Simulation summary

compound  symmetry  functional  resistivity at 300 K of a square wire 8 nm wide in r2SCAN [μΩ cm]
Ni7Be4Zn2Si  P4/mmm  r2SCAN meta-GGA  22.5